compound & system & method & remark & C_Q(⁶⁷Zn) [MHz] \\
\hline
InGaZnO$_{4}$ (amorphous) & Zn atom (bonded to 4 O; 2.74 Å from the defect) at interstitial H (charge -1; as H on metal; nearest metals In at 1.8 Å, In at 2.0 Å, Ga at 2.7 Å, Zn at 2.7 Å and Zn at 3.0 Å) & HSE06 on r2SCAN geometries & such values missed their lab check; a learned potential made the glass; usually not the lowest form at this charge; includes a lasting rearrangement of the glass & 18.0 \\